At the LAK on r²SCAN geometries level, an In atom (bonded to 6 O; 3.98 Å from the defect) at interstitial H (charge +1; as a hydroxyl; nearest metals Ga at 2.5 Å, Ga at 2.7 Å, In at 2.7 Å, In at 2.7 Å and Ga at 2.8 Å) in amorphous In-Ga oxide (In:Ga = 1:1) (remark: such values missed their lab check, which had only other elements; a learned potential made the glass) shows a ¹¹⁵In NMR quadrupolar coupling parameter C_Q of 198 MHz.